First-principles data

| crystal | symmetry | system | experiment | theory | remark | me* [mₑ] |
|---|---|---|---|---|---|---|
| Mg6BiAs3 | Cm | - | - | DFT (LDA) | doubtful | 0.07 |
| GaAlP2 | P-4m2 | -1% biaxial strain in the (001) plane | - | WC | - | 0.44 |
| C | Fd-3m | - | electron mass = 0.386 m_e (diamond, single crystal, conductivity, time-resolved cyclotron resonance) | PBE+D4 | - | 0.40 |
| ZnSiN2 | R-3m | +1.6% biaxial strain in the (0001) plane, other dimensions held | - | DFT-PBEsol | - | 0.43 |
| GaBP₂ | #156 | biaxially strained by +2.4% in the (0001) plane | - | DFT-PBEsol | doubtful | 0.33 |
| antifluorite lithium selenide | - | under an applied pressure of 8 GPa | - | r2SCAN+SOC | - | 0.35 |
| beta-H₂CdO₂ | - | biaxially strained by -1.6% in the (0001) plane | - | DFT (LDA) | - | 0.31 |
| 3C-silicon carbide | #216 | +2% strain along the [110] axis, no transverse cell relaxation | unstrained SiC (zincblende, F-43m): electron mass = 0.31 m_e | DFT (r2SCAN) | - | 0.30 |
| rock-salt SrSe | Fm-3m | - | - | optB86b-vdW | - | 0.38 |
| MgZnAl₄O₈ | #216 | - | - | DFT-PBE | - | 0.36 |
| wurtzite zinc(II) oxide | #186 | - | electron mass = 0.27 m_e (wurtzite) | PBE+D3(BJ) | - | 0.16 |
| SnO2 | P-3m1 | - | SnO2 (P42/mnm): electron mass = 0.3 m_e (density-of-states) | PBE+D3(BJ) | - | 0.28 |